Calculated properties

a tunnelling model on HSE06 with spin–orbit coupling run on substitutional P on Si site 1 (1 Ge and 3 Si neighbours) in plane 3 of the a-Ti0.50(Si,Ge)0.50/Si0.5Ge0.5 contact (wide sample 10) finished: log base 10 of the area-specific contact resistance in Ω cm² = -9.03
kinetic Monte Carlo on the mean of r²SCAN and BEEF-vdW run on atomic oxygen on the Mo(110) surface following a 20 L O2 exposure at 450 K finished: oxygen coverage θO = 0.64 ML
r²SCAN (VASP, unrelaxed) run on Se for Si in the film (site 1, with 4 Ti and 3 Si as neighbours) at a contact of amorphous Ti0.50Si0.50 on Si, wide sample 1 finished: energy of segregation from the bulk = -1.32 eV, ΔSBH for electrons = -0.00898 eV
r²SCAN (VASP, relaxed) run on S hopping along Al(for Si⁴⁺)-O-Si⁴⁺ in amorphous SiO2, model B (across 2: Si-O-Si 117°) finished: total-energy change for the migration step = 0.0934 eV, migration barrier = 0.479 eV
DFT-r2SCAN run on B_Si at the a-Co0.50Si0.50/Si contact (sample 1, plane 1, site 2, neighbours: 3 Co, 4 Si) finished: volume increase due to the dopant = -8.91 Å³, residual energy after dopant removal = 0.023 eV, magnitude of the residual volume change ΔV_res after dopant removal = 1.3 Å³
PET-MAD (a learned potential) run on a-SiO2 model A O diffusion path O→Si⁴⁺→O (site 123, θ(Si-O-Si) = 155° and 147°) finished: total-energy change for the migration step = 0.0584 eV, migration barrier = 1.63 eV
PET-MAD (a learned potential) run on Si diffusion via Si⁰-Si⁺-O at the -3.0%-strained SiO2/Si(111) interface (model A, entry 18, d(Si-Si) = 2.39 Å, ∠Si-O-Si = 135°) finished: defect formation energy relative to the atom in c-Si = 3.49 eV, migration barrier = 0 eV
PET-MAD (a learned potential) run on P hopping along O-Si⁴⁺-O at a Si(110)/SiO2 interface, model C (around 12: Si-O-Si 136° and 130°) finished: defect formation energy relative to the atom in c-Si = 5.45 eV, total-energy change for the migration step = -1.43 eV
PET-MAD (a learned potential) run on Mo Σ13(134) GB with interstitial O at site 3 finished: per-defect segregation energy = -2.13 eV, excess volume ΔV/A = 0.402 Å
PET-MAD (a learned potential) run on B diffusion hop along the Ge–N_O–Si²⁺ path in Si(001)/SiO2 interface model A (Ge replacing one Si²⁺, across site 14, ∠Si–O–Si = 142°) at a strain of +7.0% finished: total-energy change for the migration step = 0.548 eV, migration barrier = 2.22 eV
PET-MAD (a learned potential) run on Si¹⁺–O–Si⁴⁺ hop of carbon in model A of the interface between (110) silicon and SiO2 (crossing path 8, Si–O–Si bond angle of 135°) subjected to -0.1% strain finished: total-energy change for the migration step = 2.04 eV, migration barrier = 2.11 eV
r²SCAN (our DFT code, on a learned potential's structure, mesh ang: 32) run on S-doped Cu Σ13(510) grain boundary (configuration 2, interstitial site 2) finished: per-defect segregation energy = -1.05 eV, GB energy = 0.547 J/m2
a tunnelling model on r²SCAN (VASP, relaxed) run on B-doped a-Ti0.50Si0.50/Si contact (wide sample 6, dopant on Si site 5 in plane 1, coordination: 1 Ti + 4 Si) finished: log base 10 of the area-specific contact resistance in Ω cm² = -9.03
PET-MAD (a learned potential) run on Si hopping along Si³⁺-O-Ge(for Si⁴⁺) at a Si(110)/SiO2 interface, model D (across 32: Si-O-Si 178°) finished: defect formation energy relative to the atom in c-Si = 4.62 eV, total-energy change for the migration step = -1.07 eV
HSE06 (VASP, on a learned potential's structure, mesh: 2) run on Si hopping along C(for Si²⁺)-NH(for O)-Si⁴⁺ at a Si(001)/SiO2 interface, model A (across 19: Si-O-Si 144°) finished: defect formation energy relative to the atom in c-Si = 2.09 eV, total-energy change for the migration step = 1.43 eV
r²SCAN (VASP, relaxed, spin orbit: False) run on Sb_Si at the a-Ti0.50Si0.50/Si contact (sample 8, plane 1, site 4, neighbours: 2 Ti, 2 Si) finished: energy of segregation from the bulk = -1.72 eV, ΔSBH for electrons = -0.213 eV, volume increase due to the dopant = 7.03 Å³